the reaction Si(CH3)(OH)* → SiCH3* + OH* on Ru(0001) was studied in rev-vdW-DF2, where its TS Si···O distance (bond cleavage) equals 2.38 Å, its ν_imag of the transition state (magnitude, slab frozen) equals 87 cm-1, its net QTAIM charge on the adsorbate in the transition state equals 0.15 e and its zero-point energy contribution to the forward activation barrier equals -0.04 eV.